DD-PBE0 gives the O-site N dopant in a-InGaZnO₄ (270 K/ps quench) (at an O site originally bonded to Zn at 1.89 Å, Zn at 1.95 Å, Zn at 2.10 Å, In at 2.17 Å) (remark: a learned potential made the glass; not checked against measurements, and a related check on crystals missed; one site in one model) an energy change on filling the oxygen vacancy from ½N₂ (charge 0 before and -1 after, Fermi level at the conduction band edge, negative if favourable) of -0.33 eV and an energy change on filling the oxygen vacancy from ½N₂ (charge +2 before and -1 after, Fermi level at the conduction band edge, negative if favourable) of -1.72 eV.